tetragonal Mg4PdAl in I422, No. 97 was studied in revTPSS, where its computed energy gap equals 0.0 eV.